Simulation summary

r2SCAN meta-GGA run on PdTiZr₂ in P4/mmm, #123 finished: mean atoms-in-molecules (AIM) basin volume for Zr = 18.6 Å³, mean atoms-in-molecules (AIM) basin volume for Ti = 16.3 Å³, mean atoms-in-molecules (AIM) basin volume for Pd = 23.8 Å³
r2SCAN meta-GGA run on MnSb in Pmma finished: mean atoms-in-molecules (AIM) basin volume for Mn = 14.0 Å³, mean atoms-in-molecules (AIM) basin volume for Sb = 30.1 Å³
r²SCAN+rVV10 run on CeCsS₄Sn in P2₁/m, #11 finished: mean atoms-in-molecules (AIM) basin volume for Cs = 38.6 Å³, mean atoms-in-molecules (AIM) basin volume for Ce = 20.8 Å³, mean atoms-in-molecules (AIM) basin volume for Sn = 17.1 Å³, mean atoms-in-molecules (AIM) basin volume for S = 33.1 Å³
r²SCAN+U run on F₆FeSr₂ in P2₁/c, #14 finished: mean atoms-in-molecules (AIM) basin volume for Sr = 16.4 Å³, mean atoms-in-molecules (AIM) basin volume for Fe = 9.1 Å³, mean atoms-in-molecules (AIM) basin volume for F = 15.4 Å³
r2SCAN meta-GGA run on Sc3Pt4In in Pmma finished: mean atoms-in-molecules (AIM) basin volume for Sc = 9.9 Å³, mean atoms-in-molecules (AIM) basin volume for Pt = 23.9 Å³, mean atoms-in-molecules (AIM) basin volume for In = 16.1 Å³
r2SCAN meta-GGA run on Al₃Ir₂Y₃ in Pnma, #62 finished: mean atoms-in-molecules (AIM) basin volume for Y = 16.6 Å³, mean atoms-in-molecules (AIM) basin volume for Ir = 37.8 Å³, mean atoms-in-molecules (AIM) basin volume for Al = 14.4 Å³
r²SCAN+rVV10 run on LaMn₄Se₈ in R3̄m, #166 finished: mean atoms-in-molecules (AIM) basin volume for La = 23.0 Å³, mean atoms-in-molecules (AIM) basin volume for Mn = 10.9 Å³, mean atoms-in-molecules (AIM) basin volume for Se = 32.7 Å³
r2SCAN meta-GGA run on GePt₂Sr₂ in C2/c, #15 finished: mean atoms-in-molecules (AIM) basin volume for Sr = 18.9 Å³, mean atoms-in-molecules (AIM) basin volume for Pt = 27.9 Å³, mean atoms-in-molecules (AIM) basin volume for Ge = 23.4 Å³
r2SCAN meta-GGA run on Au₂Y₃ in P4/mbm, #127 finished: mean atoms-in-molecules (AIM) basin volume for Y = 19.1 Å³, mean atoms-in-molecules (AIM) basin volume for Au = 34.4 Å³
r2SCAN meta-GGA run on CuGa₃Pd₄Sr₂ in P4̄m2, #115 finished: mean atoms-in-molecules (AIM) basin volume for Sr = 18.3 Å³, mean atoms-in-molecules (AIM) basin volume for Pd = 23.0 Å³, mean atoms-in-molecules (AIM) basin volume for Cu = 16.0 Å³, mean atoms-in-molecules (AIM) basin volume for Ga = 17.0 Å³
r2SCAN meta-GGA run on AlCo₆Sc₁₂ in Im3̄, #204 finished: mean atoms-in-molecules (AIM) basin volume for Sc = 13.9 Å³, mean atoms-in-molecules (AIM) basin volume for Co = 24.0 Å³, mean atoms-in-molecules (AIM) basin volume for Al = 39.7 Å³
r2SCAN meta-GGA run on CuPdPtSe₄ in Imma, #74 finished: mean atoms-in-molecules (AIM) basin volume for Cu = 15.9 Å³, mean atoms-in-molecules (AIM) basin volume for Pd = 15.8 Å³, mean atoms-in-molecules (AIM) basin volume for Pt = 17.7 Å³, mean atoms-in-molecules (AIM) basin volume for Se = 23.5 Å³
r2SCAN meta-GGA run on NaTlSnF6 in P312 finished: mean atoms-in-molecules (AIM) basin volume for Na = 8.3 Å³, mean atoms-in-molecules (AIM) basin volume for Tl = 32.5 Å³, mean atoms-in-molecules (AIM) basin volume for Sn = 9.4 Å³, mean atoms-in-molecules (AIM) basin volume for F = 17.8 Å³
r2SCAN meta-GGA run on CNbSnZr in P3̄m1, #164 finished: mean atoms-in-molecules (AIM) basin volume for Zr = 14.0 Å³, mean atoms-in-molecules (AIM) basin volume for Nb = 14.1 Å³, mean atoms-in-molecules (AIM) basin volume for Sn = 26.5 Å³, mean atoms-in-molecules (AIM) basin volume for C = 13.3 Å³
r²SCAN+rVV10 run on C₂₈H₂₈Br₂Cd₂N₄O₁₀ in P1̄, #2 finished: mean atoms-in-molecules (AIM) basin volume for N = 11.8 Å³, mean atoms-in-molecules (AIM) basin volume for H = 5.8 Å³, mean atoms-in-molecules (AIM) basin volume for Cd = 15.1 Å³, mean atoms-in-molecules (AIM) basin volume for C = 9.0 Å³, mean atoms-in-molecules (AIM) basin volume for O = 16.4 Å³, mean atoms-in-molecules (AIM) basin volume for Br = 39.7 Å³
r2SCAN meta-GGA run on zinc nitride fluoride (Zn₂NF) in Pna2₁, #33 finished: mean atoms-in-molecules (AIM) basin volume for Zn = 14.9 Å³, mean atoms-in-molecules (AIM) basin volume for N = 15.8 Å³, mean atoms-in-molecules (AIM) basin volume for F = 17.6 Å³
r2SCAN meta-GGA run on Bi₂MgO₆Pd in P2₁/c, #14 finished: mean atoms-in-molecules (AIM) basin volume for Bi = 17.1 Å³, mean atoms-in-molecules (AIM) basin volume for Mg = 4.7 Å³, mean atoms-in-molecules (AIM) basin volume for Pd = 10.7 Å³, mean atoms-in-molecules (AIM) basin volume for O = 12.4 Å³
r2SCAN meta-GGA run on PdAu2Zn7 in P3m1 finished: mean atoms-in-molecules (AIM) basin volume for Pd = 19.6 Å³, mean atoms-in-molecules (AIM) basin volume for Au = 23.3 Å³, mean atoms-in-molecules (AIM) basin volume for Zn = 13.5 Å³
r2SCAN meta-GGA run on Ti5NbMn4 in P4/mmm finished: mean atoms-in-molecules (AIM) basin volume for Ti = 10.7 Å³, mean atoms-in-molecules (AIM) basin volume for Nb = 21.9 Å³, mean atoms-in-molecules (AIM) basin volume for Mn = 17.2 Å³
r2SCAN meta-GGA run on Au₃Ca₂Zn₂ in C2/m, #12 finished: mean atoms-in-molecules (AIM) basin volume for Ca = 13.7 Å³, mean atoms-in-molecules (AIM) basin volume for Au = 27.6 Å³, mean atoms-in-molecules (AIM) basin volume for Zn = 16.8 Å³
r2SCAN meta-GGA run on Al₂Hf₃Zn₄ in C2/m, #12 finished: mean atoms-in-molecules (AIM) basin volume for Hf = 16.0 Å³, mean atoms-in-molecules (AIM) basin volume for Zn = 18.7 Å³, mean atoms-in-molecules (AIM) basin volume for Al = 14.2 Å³
r²SCAN+rVV10 run on Ba8GeN2 in C2/m finished: mean atoms-in-molecules (AIM) basin volume for Ba = 55.5 Å³, mean atoms-in-molecules (AIM) basin volume for Ge = 65.9 Å³, mean atoms-in-molecules (AIM) basin volume for N = 25.9 Å³
r2SCAN meta-GGA run on Rb2TiF6 in P63mc finished: mean atoms-in-molecules (AIM) basin volume for Rb = 24.6 Å³, mean atoms-in-molecules (AIM) basin volume for Ti = 6.4 Å³, mean atoms-in-molecules (AIM) basin volume for F = 15.6 Å³
r2SCAN meta-GGA run on LaSc5Zn6 in Immm finished: mean atoms-in-molecules (AIM) basin volume for La = 23.5 Å³, mean atoms-in-molecules (AIM) basin volume for Sc = 12.8 Å³, mean atoms-in-molecules (AIM) basin volume for Zn = 25.0 Å³
r2SCAN meta-GGA run on IrNiPt₆ in I4/mmm, #139 finished: mean atoms-in-molecules (AIM) basin volume for Ni = 9.5 Å³, mean atoms-in-molecules (AIM) basin volume for Ir = 15.0 Å³, mean atoms-in-molecules (AIM) basin volume for Pt = 15.5 Å³
r²SCAN+rVV10 run on CsGeI₄Rb in I4mm, #107 finished: mean atoms-in-molecules (AIM) basin volume for Cs = 41.0 Å³, mean atoms-in-molecules (AIM) basin volume for Rb = 32.2 Å³, mean atoms-in-molecules (AIM) basin volume for Ge = 18.5 Å³, mean atoms-in-molecules (AIM) basin volume for I = 52.3 Å³
r2SCAN meta-GGA run on Rb2PtAuO4 in Amm2 finished: mean atoms-in-molecules (AIM) basin volume for Rb = 27.0 Å³, mean atoms-in-molecules (AIM) basin volume for Pt = 24.5 Å³, mean atoms-in-molecules (AIM) basin volume for Au = 23.0 Å³, mean atoms-in-molecules (AIM) basin volume for O = 15.9 Å³
r2SCAN meta-GGA run on Hf3Pd4Bi4 in I-42m finished: mean atoms-in-molecules (AIM) basin volume for Hf = 15.9 Å³, mean atoms-in-molecules (AIM) basin volume for Pd = 23.4 Å³, mean atoms-in-molecules (AIM) basin volume for Bi = 30.8 Å³
r2SCAN meta-GGA run on ScHf2Zn6 in P6/mmm finished: mean atoms-in-molecules (AIM) basin volume for Sc = 11.7 Å³, mean atoms-in-molecules (AIM) basin volume for Hf = 15.8 Å³, mean atoms-in-molecules (AIM) basin volume for Zn = 17.8 Å³
r2SCAN meta-GGA run on Sn5As4S in I4/mmm finished: mean atoms-in-molecules (AIM) basin volume for Sn = 21.9 Å³, mean atoms-in-molecules (AIM) basin volume for As = 25.9 Å³, mean atoms-in-molecules (AIM) basin volume for S = 25.6 Å³
r2SCAN meta-GGA run on AgCu₄La in F4̄3m, #216 finished: mean atoms-in-molecules (AIM) basin volume for La = 19.4 Å³, mean atoms-in-molecules (AIM) basin volume for Cu = 14.2 Å³, mean atoms-in-molecules (AIM) basin volume for Ag = 19.5 Å³
r²SCAN+rVV10 run on Ba₂SnTe₅Zn in Cmc2₁, #36 finished: mean atoms-in-molecules (AIM) basin volume for Ba = 28.3 Å³, mean atoms-in-molecules (AIM) basin volume for Zn = 19.5 Å³, mean atoms-in-molecules (AIM) basin volume for Sn = 23.4 Å³, mean atoms-in-molecules (AIM) basin volume for Te = 42.6 Å³